Simulation summary

Compound  Symmetry  System  Functional  Remark  Result
2H-tungsten diselenide  -  Sn substitutional on Se  HSE06  -  emission width at 300 K (electron capture at charge 0) 0.20 eV
NiTi<sub>x</sub>Mn<sub>1−x</sub>O<sub>3</sub> (x = 0.5)  R-3, no. 148  configurationally random alloy  HSE06  -  theoretical band gap 3.11 eV
NiCrSe<sub>2</sub>  P2<sub>1</sub>/c, no. 14  -  r2SCAN+rVV10  -  exfoliation energy 22.6 meV/Å²; exfoliation energy 67 meV/atom; layer work function 5.21 eV; layer net moment 2 μB per formula unit
SrTe3O8  P42/m  (100) surface, ending in half a plane of O over Te, from the bulk band edges  r2SCAN  -  ionization potential 6.57 eV
HfZrO4  Pc  F on O's site next to Sr on Hf's site, an ordered alloy  PBE0  the host may rearrange around F_O–Sr_Hf(+2); the host may rearrange around F_O–Sr_Hf(+1)  transition level above valence band (+2/+1) 0.94 eV
Ga8As7P  F-43m  C on As's site, site 4a at 0 0 0  HSE06  -  transition level above valence band (0/-1) 0.03 eV; transition level below conduction band (0/-1) 1.46 eV
orthoenstatite magnesium metasilicate  -  hole self-trapping  r2SCAN  -  trapping energy 1.08 eV; level above valence band 2.54 eV; distortion energy 1.46 eV; hopping barrier 0.43 eV
Ca<sub>2</sub>Bi<sub>2</sub>Se<sub>5</sub>  P-3m1, no. 164  Se-on-Bi antisite defect  r2SCAN+rVV10 with HSE06 band edges  further charges may be stable  transition level above valence band (+1/-1) 0.58 eV; transition level below conduction band (+1/-1) 0.87 eV